Computed values

We ran DFT (PBEsol) on Mn substituting for Cr in Cr2O3 in R-3c (1 in 16) (remark: doubtful: the run may have ended in a false, metastable or unconverged electronic or spin state) and found that its substitution energy is 1.25 eV.
We ran optB88-vdW on a (110) film of SrF2 (about 8 Å thick, with Pb for the outermost Sr) and found that its ionization potential is 6.30 eV.
When CoNi₃Si₂ in P2₁/m, monoclinic is calculated with DFT (PBE), the density of states within about 0.4 eV of the Fermi level is 0.511 states/eV per atom.
We ran DFT (LDA) on a (100)-oriented InGa₂P₃ surface in I4̄m2, tetragonal (3.9 Å thick layer) (remark: doubtful: it includes the strain energy of another functional's geometry) and found that its surface energy is 0.74 J/m².